Within rev-vdW-DF2//r2SCAN+rVV10, the etch step (*Si)SiBr3 → *SiBr + SiBr2(g) (SiBr2 leaving; once the site has reacted with 2 HBr) on (2×1)-reconstructed Si(100) surface with each dimer atom capped by a single H (simulation cell of 1.18 nm²) (remark: r2SCAN+rVV10 missed its lab check on barriers; the saddle may be that of another motion) is found to have an activation barrier of 1.23 eV and an overall barrier (largest rise from any state to a later one, desorption included) of 1.52 eV.
Within ωB97M-V//r2SCAN+rVV10, the reaction Ru(C6H6)(chd·H)* + H2 → RuH(C6H6)(chd·H)* + H* (with that H on an atom that held the fragment, and then RuC12H16 leaves to the gas) on amorphous SiO2 with 4.1 OH per nm², carrying the product of O-H* + Ru(C6H6)(chd) → O-Ru(C6H6)(chd·H)* (A = 1.45 nm² per cell) (remark: not checked against measurements; a lower path may exist; one patch of a glass that a learned potential made; the precursor's own reaction is doubtful; the reference surface relaxed to a lower form; the slab has a lower form) is found to have an activation barrier (from the adsorbed state) of 0.82 eV and a transition-state energy (relative to the separated reactants) of 0.71 eV.